Computed values

Compound, Case, Functional, Remark, Result
surface reaction Si3H8* + Cl* → SiH3SiH2SiH2* + HCl* on the Si-terminated (112) surface of tetragonal WSi2, -, harmonic transition-state theory on r2SCAN+rVV10//rev-vdW-DF2, the same calculation in rev-vdW-DF2 missed its lab check on barriers, "log10 k_fwd (s⁻¹ per site, unit coverages) at 200 °C -2.5; log10 k_fwd (s⁻¹ per site, unit coverages) at 300 °C 0.0; log10 k_fwd (s⁻¹ per site, unit coverages) at 400 °C 1.9; common logarithm of the rate constant of the back reaction in s⁻¹ per site, at 300 °C and unit coverages 5.0"
cyclo[C(C)CHCHCHCH]* + O* → cyclo[C(C)CCHCHCH]* + OH* on Rh(211), -, harmonic transition-state theory on optB88-vdW//rev-vdW-DF2, the same calculation in rev-vdW-DF2 missed its lab check on barriers, "log10 k_fwd (s⁻¹ per site, unit coverages) at 200 °C -2.1; log10 k_fwd (s⁻¹ per site, unit coverages) at 300 °C 0.5; log10 k_fwd (s⁻¹ per site, unit coverages) at 400 °C 2.3; common logarithm of the rate constant of the back reaction in s⁻¹ per site, at 300 °C and unit coverages 2.5"
the reaction Co(cyclo[CCHCHCHCH])(Cp)* → Co(Cp)* + cyclo[CCHCHCHCH]* on Al/Co-terminated CoAl(110), -, harmonic transition-state theory on optB88-vdW//rev-vdW-DF2, the same calculation in rev-vdW-DF2 missed its lab check on barriers; the program warned about an electronic state, "log₁₀ of the forward rate constant k_f (s⁻¹) at 200 °C 4.7; log₁₀ of the forward rate constant k_f (s⁻¹) at 300 °C 6.3; log₁₀ of the forward rate constant k_f (s⁻¹) at 400 °C 7.3; common logarithm of the rate constant of the back reaction in s⁻¹ per site, at 300 °C and unit coverages 8.8"
CH3CNHCH2(a) → CH3CNHCH(a) + H(a) on the Ru(10-15) facet, -, harmonic transition-state theory on RPBE//rev-vdW-DF2, -, "log₁₀ of the forward rate constant k_f (s⁻¹) at 200 °C 6.0; log₁₀ of the forward rate constant k_f (s⁻¹) at 300 °C 7.3; log₁₀ of the forward rate constant k_f (s⁻¹) at 400 °C 8.2; common logarithm of the rate constant of the back reaction in s⁻¹ per site, at 300 °C and unit coverages 6.0"
reaction Al(CH3CH(CH2)CH3)Cl* → Al(CH3CH(CH2)CH3)* + Cl* on Al-terminated θ-CuAl2(001), -, harmonic transition-state theory on r2SCAN+rVV10//rev-vdW-DF2, the same calculation in rev-vdW-DF2 missed its lab check on barriers, "log₁₀ of the forward rate constant k_f (s⁻¹) at 200 °C 8.4; log₁₀ of the forward rate constant k_f (s⁻¹) at 300 °C 9.2; log₁₀ of the forward rate constant k_f (s⁻¹) at 400 °C 9.8; common logarithm of the rate constant of the back reaction in s⁻¹ per site, at 300 °C and unit coverages 10.6"
reaction Mo(PhEt)2* → Mo(cyclo[C(CHCH3)CHCHCHCHCH])(PhEt)* + H* on Mo(110) precovered with 9.1 NH per nm², "1.75 nm² cell, PhEt: ethylbenzene", harmonic transition-state theory on r2SCAN+rVV10//rev-vdW-DF2, "the same calculation in rev-vdW-DF2 missed its lab check on clean surfaces' barriers; the program warned about an electronic state; the layer rearranges into a higher form than its reference, and a lower one may exist; may be too fast, as any rise to the separated fragments isn't counted", log₁₀ of the forward rate constant k_f (s⁻¹) at 200 °C 11.3; log₁₀ of the forward rate constant k_f (s⁻¹) at 300 °C 11.5; log₁₀ of the forward rate constant k_f (s⁻¹) at 400 °C 11.6
reaction H2O* + Cl* → HCl* + OH* on Al-terminated Al3Ta(110), -, harmonic transition-state theory on optB88-vdW//rev-vdW-DF2, the same calculation in rev-vdW-DF2 missed its lab check on barriers; a lower minimum lies just before the saddle, "log10 k_fwd (s⁻¹ per site, unit coverages) at 200 °C 8.4; log10 k_fwd (s⁻¹ per site, unit coverages) at 300 °C 9.0; log10 k_fwd (s⁻¹ per site, unit coverages) at 400 °C 9.4"
"MoSi2(110) surface step CH3CH2CH2CH3(a) → CH3CH2CH2CH2(a) + H(a) (tetragonal phase, Mo/Si-terminated)", -, harmonic transition-state theory on RPBE//rev-vdW-DF2, "the reactant is unbound in this method, so this means little", log₁₀ of the forward rate constant k_f (s⁻¹) at 200 °C 1.9; log₁₀ of the forward rate constant k_f (s⁻¹) at 300 °C 3.7; log₁₀ of the forward rate constant k_f (s⁻¹) at 400 °C 5.0
H transfer from adsorbed CpH to the Al/Ni-terminated NiAl(110) surface to form adsorbed Cp, -, harmonic transition-state theory on rev-vdW-DF2, this method missed its lab check on barriers, "log₁₀ of the forward rate constant k_f (s⁻¹) at 200 °C 9.0; log₁₀ of the forward rate constant k_f (s⁻¹) at 300 °C 10.0; log₁₀ of the forward rate constant k_f (s⁻¹) at 400 °C 10.7; common logarithm of the rate constant of the back reaction in s⁻¹ per site, at 300 °C and unit coverages 6.3; log10 of the reaction probability per incident gas molecule at 300 °C -2.3"
*CH2NC → *CH2 + *CN on β-Mo2N(001) (Mo/N-terminated), -, harmonic transition-state theory on RPBE//rev-vdW-DF2, the program warned about an electronic state, log₁₀ of the forward rate constant k_f (s⁻¹) at 200 °C 2.3; log₁₀ of the forward rate constant k_f (s⁻¹) at 300 °C 4.3; log₁₀ of the forward rate constant k_f (s⁻¹) at 400 °C 5.7
reaction Ni(tmeda)Cl2* + SiCl3* → Ni(tmeda)Cl* + SiCl4* on Ni/Si-terminated NiSi(111), tmeda: tetramethylethylenediamine, harmonic transition-state theory on r2SCAN+rVV10//rev-vdW-DF2, "the same calculation in rev-vdW-DF2 missed its lab check on barriers; the path may rise further; only an estimate, as no saddle converged", "log10 k_fwd (s⁻¹ per site, unit coverages) at 200 °C 5.4; log10 k_fwd (s⁻¹ per site, unit coverages) at 300 °C 6.5; log10 k_fwd (s⁻¹ per site, unit coverages) at 400 °C 7.2; common logarithm of the rate constant of the back reaction in s⁻¹ per site, at 300 °C and unit coverages 4.7"
the reaction Rh(CH2CHCH2)(CH2CCH2)* → Rh(CH2CHCH2)* + CH2CCH2* on Si-terminated MnP-type RhSi(011) (axes b < a < c), -, harmonic transition-state theory on RPBE//rev-vdW-DF2, -, "log₁₀ of the forward rate constant k_f (s⁻¹) at 200 °C 4.6; log₁₀ of the forward rate constant k_f (s⁻¹) at 300 °C 6.1; log₁₀ of the forward rate constant k_f (s⁻¹) at 400 °C 7.2; common logarithm of the rate constant of the back reaction in s⁻¹ per site, at 300 °C and unit coverages 4.9"
CHC(CF3)O* → CF3CO* + CH* on Ir(211), -, harmonic transition-state theory on r2SCAN+rVV10//rev-vdW-DF2, the same calculation in rev-vdW-DF2 missed its lab check on barriers, "log₁₀ of the forward rate constant k_f (s⁻¹) at 200 °C 4.3; log₁₀ of the forward rate constant k_f (s⁻¹) at 300 °C 5.8; log₁₀ of the forward rate constant k_f (s⁻¹) at 400 °C 6.9; common logarithm of the rate constant of the back reaction in s⁻¹ per site, at 300 °C and unit coverages -0.5"
SiCl2* → SiCl* + Cl* on the Si-terminated Mo3Si(110) surface, -, harmonic transition-state theory on optB88-vdW//rev-vdW-DF2, the same calculation in rev-vdW-DF2 missed its lab check on barriers, "log₁₀ of the forward rate constant k_f (s⁻¹) at 200 °C 8.1; log₁₀ of the forward rate constant k_f (s⁻¹) at 300 °C 8.9; log₁₀ of the forward rate constant k_f (s⁻¹) at 400 °C 9.5; common logarithm of the rate constant of the back reaction in s⁻¹ per site, at 300 °C and unit coverages 9.0; log10 of the reaction probability per incident gas molecule at 300 °C 0.0"
reaction Me-amd* → CH3CNCH3* + CH3N* on Si-terminated IrSi(011) (axes b < a < c), "Me-amd: N,N'-dimethylacetamidinate", harmonic transition-state theory on optB88-vdW//rev-vdW-DF2, the same calculation in rev-vdW-DF2 missed its lab check on barriers, "log₁₀ of the forward rate constant k_f (s⁻¹) at 200 °C 2.0; log₁₀ of the forward rate constant k_f (s⁻¹) at 300 °C 3.9; log₁₀ of the forward rate constant k_f (s⁻¹) at 400 °C 5.2; common logarithm of the rate constant of the back reaction in s⁻¹ per site, at 300 °C and unit coverages 8.6"
reaction CuO(hfac)* → Cu(hfac)* + O* on Cu(111), hfac: hexafluoroacetylacetonate, harmonic transition-state theory on r2SCAN+rVV10//rev-vdW-DF2, the same calculation in rev-vdW-DF2 missed its lab check on barriers, "log₁₀ of the forward rate constant k_f (s⁻¹) at 200 °C 7.2; log₁₀ of the forward rate constant k_f (s⁻¹) at 300 °C 8.1; log₁₀ of the forward rate constant k_f (s⁻¹) at 400 °C 8.7; common logarithm of the rate constant of the back reaction in s⁻¹ per site, at 300 °C and unit coverages 9.7"